At the WC level, a 2D slab of YBiTa2O4S4 shows a computed VBM–CBM gap of 1.73 eV.